First-principles data

| Compound | Symmetry | Case | Method | Remark | Result |
|---|---|---|---|---|---|
| hexagonal Co3Ag | #187 | Zn-for-Ag substitution (Zn_Ag), 1 in 9 | DFT-r2SCAN | doubtful: the cells may differ in a second way, such as a distortion that only some of them made, so their differences needn't come from the stated change | average DOS within approximately ±0.4 eV of the Fermi level 0.753 states/eV per atom; net spin magnetisation per cell 50.1 μ_B; largest single-site spin moment (m_max) 2.048 μ_B |
| tetragonal Mn5ZnGa4 | #123 | Ge-for-Ga substitution (Ge_Ga) (site 1 of 2), 25% Ge | DFT-PBEsol | - | average DOS within approximately ±0.4 eV of the Fermi level 0.612 states/eV per atom; near-E_F spin polarization -32.45 %; net spin magnetisation per cell 11.82 μ_B; largest single-site spin moment (m_max) 2.533 μ_B |
| MoPtNi4 | F-43m | neutral Mo-on-Ni antisite, 24-atom cell | DFT-HSE06 | - | average DOS within approximately ±0.4 eV of the Fermi level 0.578 states/eV per atom |
| monoclinic MgSc5Se6 | #12 | neutral Se monovacancy (V_Se) (site 2 of 2), 36-atom cell | HISS | - | average DOS within approximately ±0.4 eV of the Fermi level 0.427 states/eV per atom |
| hexagonal SrAu2Ga | #194 | - | DFT-PBEsol | - | average DOS within approximately ±0.4 eV of the Fermi level 0.465 states/eV per atom |
| tetragonal RhPtNiAl3 | #99 | Fe-for-Al substitution (Fe_Al) (next to 5 Al, 4 Ni and 4 Pt), 1 in 12 | DFT-PBEsol | - | average DOS within approximately ±0.4 eV of the Fermi level 0.489 states/eV per atom; near-E_F spin polarization -23.13 %; net spin magnetisation per cell 3.335 μ_B; largest single-site spin moment (m_max) 2.857 μ_B |
| Ca2Cu2AsSb | P-6m2 | - | DFT-HSE06 | doubtful: the average over energy may be far from the value at the Fermi level itself, and can even change the other way | average DOS within approximately ±0.4 eV of the Fermi level 0.091 states/eV per atom |
| hexagonal TiAl2 | #194 | - | DFT-PBEsol | - | average DOS within approximately ±0.4 eV of the Fermi level 0.506 states/eV per atom |